DFT results

Formula & System & Functional & Remark & Out-of-plane polarization in the film's middle as a share of the bulk's [%] \\
\hline
(0001) slab of AlN in the wurtzite structure between the MoO2 faces of shorted SrMoO3(001) electrodes & 8 cation planes thick, cubic perovskite SrMoO3 strained to fit the film, single domain & r2SCAN+rVV10 & not checked against measurements; an electrode reconstructed; an interface reacted & 97 \\
zero-bias junction of w-GaN(0001) with O-terminated IrO2(101) on both sides & 8 cation planes thick, rutile IrO2 strained to fit the film, single domain & r2SCAN+rVV10 & not checked against measurements; the electrode is strained by up to 5.6%; an interface reacted & 101 \\
(001)-oriented polar orthorhombic HfO2 (space group Pca2_1) between short-circuited (0001)-oriented titanium electrodes & 8 cation planes thick, hcp Ti strained to fit the film, abrupt single-domain model, polarization counted from cubic fluorite & r2SCAN+rVV10 & not checked against measurements & 95 \\
tetragonal (P4mm) BaTiO3(001) sandwiched between short-circuited Au(001) electrodes & 17 cation planes thick, ending in TiO2, fcc Au strained to fit the film, abrupt single-domain model & r2SCAN+rVV10 & not checked against measurements; carriers spilled into the film in r2SCAN+rVV10, so barriers and fields reflect a pinned band edge, not the interface & 58 \\
tetragonal P4mm KNbO3(001) slab between two Ir-terminated IrAl(001) contacts held at the same potential & 17 cation planes thick, ending in KO, CsCl-type IrAl strained to fit the film, abrupt single-domain model & r2SCAN+rVV10 & not checked against measurements; the electrode is strained by up to 6.1%; carriers spilled into the film in r2SCAN+rVV10, so barriers and fields reflect a pinned band edge, not the interface & 74 \\
(111)-oriented polar orthorhombic Hf0.5Zr0.5O2 (space group Pca2_1) between short-circuited (0001)-oriented ruthenium electrodes & 6 cation planes thick, ordered alloy, hcp Ru strained to fit the film, abrupt single-domain model, polarization counted from cubic fluorite, with 1/2 O removed for each outermost cation at its top interface, polarized toward the top interface & r2SCAN+rVV10 & not checked against measurements & 92 \\
a shorted capacitor of wurtzite Al0.67Sc0.33N (0001) between Ti-ended TiN(111) electrodes & 8 cation planes thick, ordered alloy with zigzag chains of the rarer cation, rock-salt TiN strained to fit the film, single domain, with 1/3 N added for each outermost cation at its top interface, polarized toward the top interface & r2SCAN+rVV10 & not checked against measurements; the electrode is strained by up to 5.6% & 105 \\
a shorted capacitor of tetragonal (P4mm) BaTiO3 (001) between SrO-ended SrMoO3(001) electrodes & 17 cation planes thick, ending in TiO2, cubic perovskite SrMoO3 strained to fit the film, abrupt single-domain model & r2SCAN+rVV10 & not checked against measurements; carriers spilled into the film in r2SCAN+rVV10, so barriers and fields reflect a pinned band edge, not the interface & 74 \\
a shorted capacitor of wurtzite Al0.67Sc0.33N (0001) between Pt(111) electrodes & 8 cation planes thick, ordered alloy with zigzag chains of the rarer cation, fcc Pt strained to fit the film, abrupt single-domain model, with 1/3 N added for each outermost cation at its top interface, polarized away from the top interface & r2SCAN+rVV10 & not checked against measurements & 100 \\
zero-bias junction of w-Ga0.67Sc0.33N(0001) with Ta-terminated TaN(111) on both sides & 8 cation planes thick, ordered alloy with zigzag chains of the rarer cation, rock-salt TaN strained to fit the film, single domain & r2SCAN+rVV10 & not checked against measurements; the electrode is strained by up to 6.5%; an interface reacted & 98 \\
a shorted capacitor of polar (Pca21) Hf0.5Zr0.5O2 (001) between Mo(110) electrodes & 8 cation planes thick, ordered alloy, bcc Mo strained to fit the film, abrupt single-domain model, polarization counted from cubic fluorite, with Ta in place of all the outermost cations and 1/2 O added for each outermost cation at its top interface, polarized away from the top interface & r2SCAN+rVV10 & not checked against measurements & 89 \\
a shorted capacitor of wurtzite AlN (0001) between SrO-ended SrNbO3(001) electrodes & 8 cation planes thick, cubic perovskite SrNbO3 strained to fit the film, abrupt single-domain model & r2SCAN+rVV10 & not checked against measurements; the electrode is strained by up to 5.7%; an electrode reconstructed & 92 \\